Calculated properties

PBEsol gives Cu self-diffusion along the coincidence interface of Cu(111) with N-terminated TiN(111) (domain-matched at 4:3 surface unit cells, 30° twist, TiN carrying strains of -2.4% and -2.4%) (remark: the same calculation in r2SCAN missed its lab check; an idealized interface; may depend on the cell's width) an Em of the Cu vacancy along [-101] of 0.56 eV, an Em of the Cu vacancy along [1-21] of 0.56 eV, a self-interstitial migration barrier along [-101] (Cu) of 0.01 eV and a self-interstitial migration barrier along [1-21] (Cu) of 0.01 eV.